DFT results

MnPd$_{0.25}$Ni$_{0.75}$ (P4/mmm), random mixed crystal | DFT (r2SCAN) | mean absolute spin magnetic moment within Mn atomic spheres: 3.74 μ_B